{"formula": "polar orthorhombic (Pca21) Hf0.5Zr0.5O2 with Ge on 6.25% of the cation sites", "case": "clamped to the polar phase's (111) plane at +2% biaxial strain, in its own lowest orientation, one quasi-random Hf15Zr15Ge2O64 cell", "xc": "DFT (r2SCAN)", "remark": "not checked against measurements", "computed energy band gap (counting any defect levels) [eV]": 4.48}
{"formula": "wurtzite-phase GaN", "case": "(0001) film at +3% biaxial strain", "xc": "G0W0@r2SCAN on r2SCAN+rVV10 geometries", "remark": "the same calculation in HSE06 missed its lab check", "computed energy band gap [eV]": 3.12}
{"formula": "polar Pca2₁ HfO2 containing Nd on 6.25% of cation sites together with compensating O-site vacancies on 1.56% of O sites", "case": "(111) film at +2% biaxial strain, one quasi-random Hf30Nd2O63 cell", "xc": "r2SCAN+rVV10", "remark": "not checked against measurements; 4f levels left out", "computed energy band gap (counting any defect levels) [eV]": 3.94}
{"formula": "Mg-doped tetragonal (P42/nmc) HfO2 with Mg on 6.25% of cation sites and compensating vacancies on 3.12% of O sites", "case": "clamped to the polar phase's (001) plane at +2% biaxial strain, in its own lowest orientation, one quasi-random Hf30Mg2O62 cell", "xc": "HSE06 on r2SCAN+rVV10 geometries", "remark": "not checked against measurements; the tetragonal cell is distorted, and is tetragonal only on average", "computed energy band gap (counting any defect levels) [eV]": 5.92}
{"formula": "polar orthorhombic HfO2 (S.G. 29, Pca21), 3.12% O site vacancies, uncompensated", "case": "(111) film at -2% biaxial strain, Hf32O62 cell, uniform polarization reversal through the tetragonal structure", "xc": "HSE06 on r2SCAN+rVV10 geometries", "computed energy band gap (at the transition state) [eV]": 2.33}
{"formula": "(Zn, Si)-codoped w-AlN with Zn on 4.17% and Si on 4.17% of cation sites", "case": "stress-free, one quasi-random Al44Zn2Si2N48 cell", "xc": "r2SCAN+rVV10", "remark": "the same calculation in HSE06 missed its lab check", "computed energy band gap (counting any defect levels) [eV]": 4.36}
{"formula": "wurtzite AlN with B on 16.7% of the cation sites, with the dopants filling whole columns along c", "case": "stress-free, Al40B8N48 cell", "xc": "DFT (LDA)", "remark": "the same calculation in HSE06 missed its lab check", "computed energy band gap (counting any defect levels) [eV]": 4.68}
{"formula": "non-polar Pbcn phase of HfO2 with 3.12% of the cations replaced by Al and 3.12% by Ta", "case": "stress-free, one quasi-random Hf30AlTaO64 cell", "xc": "HSE06 on r2SCAN+rVV10 geometries", "remark": "not checked against measurements", "computed energy band gap (counting any defect levels) [eV]": 5.84}
{"formula": "N-doped tetragonal (P42/nmc) Hf0.5Zr0.5O2 with N on 6.25% of anion sites and charge-compensating O vacancies on 3.12% of O sites", "case": "stress-free, one quasi-random Hf16Zr16O58N4 cell", "xc": "hybrid DFT (HSE06)", "remark": "not checked against measurements; the tetragonal cell is distorted, and is tetragonal only on average", "computed energy band gap (counting any defect levels) [eV]": 4.99}
{"formula": "(Mg, Si)-codoped w-AlN with Mg on 8.33% and Si on 8.33% of cation sites", "case": "(0001) film at -2% biaxial strain, one quasi-random Al40Mg4Si4N48 cell", "xc": "HSE06 on r2SCAN+rVV10 geometries", "remark": "this method missed its lab check", "computed energy band gap (counting any defect levels) [eV]": 5.20}
{"formula": "charge-compensated La/Ce co-doped polar orthorhombic Hf0.5Zr0.5O2 (Pca2_1) with La on 6.25% and Ce on 3.12% of cation sites and vacancies on 1.56% of O sites", "case": "stress-free, one quasi-random Zr15Hf14La2CeO63 cell", "xc": "DFT (LDA)", "remark": "not checked against measurements", "computed energy band gap (counting any defect levels) [eV]": 2.14}
{"formula": "polar Pca2₁ HfO2 containing Sr on 3.12% of cation sites together with compensating O-site vacancies on 1.56% of O sites", "case": "(111) film at +1% biaxial strain, one quasi-random Hf31SrO63 cell, uniform polarization reversal with oxygen crossing the cation planes, through Pbcm", "xc": "HSE06 on r2SCAN+rVV10 geometries", "computed energy band gap (at the transition state) [eV]": 5.05}
{"formula": "anatase TiO2 supercell of 8 formula units with 1 Ti replaced by Ba and 2 H added interstitially", "case": "lowest arrangement found, stress-free, space group Cm", "xc": "DD-PBE0 on r2SCAN+rVV10 geometries", "remark": "not checked against measurements", "computed energy band gap [eV]": 3.41}
{"formula": "Pbcn-phase HfO2 with Mg substituting 3.12% of the cations, compensated by O vacancies at 1.56% of O sites", "case": "clamped to the polar phase's (001) plane at -2% biaxial strain, in its own lowest orientation, one quasi-random Hf31MgO63 cell", "xc": "HSE06 on r2SCAN+rVV10 geometries", "remark": "not checked against measurements", "computed energy band gap (counting any defect levels) [eV]": 5.52}
{"formula": "polar Pca2₁ ZrO2 containing Gd on 6.25% of cation sites together with compensating O-site vacancies on 1.56% of O sites", "case": "(111) film at 0% biaxial strain, one quasi-random Zr30Gd2O63 cell, uniform polarization reversal with the polar and spacer layers swapping roles", "xc": "HSE06 on r2SCAN+rVV10 geometries", "remark": "4f levels left out", "computed energy band gap (at the transition state) [eV]": 5.42}
{"formula": "rock-salt BaO", "sg": "Fm-3m", "xc": "G0W0@PBEsol on r2SCAN+rVV10 geometries", "remark": "not checked against measurements", "computed energy band gap [eV]": 3.67, "lab value": "band gap = 3.8 eV (cubic, 300 K)"}